First-principles data

| crystal | symmetry | case | functional | DOS mass of electrons mde from G0W0 quasiparticle bands [m_e] |
|---|---|---|---|---|
| K2Ti4O9 | C2/m | - | G0W0 from r2SCAN, with spin-orbit coupling where it matters, at 300 K | 6.19 |
| Cd5SeS4 | R3m | - | G0W0 from r2SCAN, with spin-orbit coupling where it matters, at 300 K | 0.16 |
| tetragonal NbO(AsO4) | #85 | - | G0W0 from r2SCAN, with spin-orbit coupling where it matters, at 300 K | 1.27 |
| BaSrHfZrO6 | F-43m | - | G0W0 from r2SCAN, with spin-orbit coupling where it matters, at 300 K | 0.88 |
| monoclinic Sr2Ti3O8 | #12 | - | G0W0 from r2SCAN, with spin-orbit coupling where it matters, at 300 K | 5.92 |
| monoclinic ordered ZnSiAs0.5P1.5 | #5 | - | G0W0 from r2SCAN, with spin-orbit coupling where it matters, at 300 K | 0.61 |
| Zn5SeS4 | I-4 | - | G0W0 from r2SCAN, with spin-orbit coupling where it matters, at 300 K | 0.18 |
| monoclinic In4SnTe7 | #7 | start: r²SCAN, carriers: electrons | G0W0 from r2SCAN, with spin-orbit coupling where it matters, at 300 K | 0.40 |
| orthorhombic Ag2SiO3 | #19 | - | G0W0 from r2SCAN, with spin-orbit coupling where it matters, at 300 K | 0.48 |
| trigonal ordered CdTe0.8Se0.2 | #156 | - | G0W0 from r2SCAN, with spin-orbit coupling where it matters, at 300 K | 0.15 |
| tetragonal Ag2AlBS4 | #82 | - | G0W0 from r2SCAN, with spin-orbit coupling where it matters, at 300 K | 0.24 |
| zinc blende BeSe | #216 | start: r²SCAN, carriers: electrons | G0W0 from r2SCAN, with spin-orbit coupling where it matters, at 300 K | 0.81 |